Computed values

UPTe in I4/mmm; r2SCAN meta-GGA; states at the Fermi level per eV per atom of its element (U 6d): 0.062; states at the Fermi level per eV per atom of its element (U 5f): 0.52; states at the Fermi level per eV per atom of its element (P 3p): 0.16; states at the Fermi level per eV per atom of its element (Te 5s): 0.002; states at the Fermi level per eV per atom of its element (Te 5p): 0.10